First-principles data

When the reaction SiH4(g) + Cl* → H* + SiH3Cl(g) (exchange with a surface group; the two bonds swap partners) at a surface Si atom that is rebonded to a step on Cl-covered Si(001)-2×1 with rebonded SB steps (4.73 nm² cell) is calculated with RPBE//r²SCAN+rVV10 (remark: not checked against measurements), the adsorption energy before reaction (negative if bound) is 0.24 eV, the reaction energy (from the separated reactants to the separated products) is -0.14 eV, the reaction energy (from the separated reactants to the adsorbed products, before desorption) is 0.69 eV and the desorption energy of the gaseous product is -0.84 eV.